Task: estimate the r2SCAN on HSE06 geometries result for the Si-vacancy pair (SiLa–VO) in hexagonal La2O3 (space group P-3m1) (charge +2, spin 1/2, on the O site with 6 La at a mean 2.73 Å, about Cs symmetry, nucleus: La with 7 O at 2.38 to 2.75 Å, 6.13 Å from the atom with the most spin) (remark: the isotropic part lacks core polarization).
Answer: isotropic ¹³⁹La hyperfine coupling a 12.6 MHz and axial ¹³⁹La hyperfine coupling b (A∥ = a + 2b) 0.23 MHz